Q: What does r²SCAN give for Nb$_{5}$Pd$_{4}$P$_{4}$ (No. 87)?
A: The shear modulus is 78 GPa and the Young's modulus is 207 GPa.

Task: estimate the r2SCAN+rVV10 result for In$_{2}$HfS$_{3}$ (No. 11).
Answer: shear modulus 15 GPa and Young's modulus 37 GPa

Q: What does r2SCAN+rVV10 give for LuCuO$_{2}$ (No. 166)?
A: The shear modulus is 39 GPa and the Young's modulus is 107 GPa.

Task: estimate the r²SCAN result for PaN (Fm-3m).
Answer: shear modulus 101 GPa and Young's modulus 265 GPa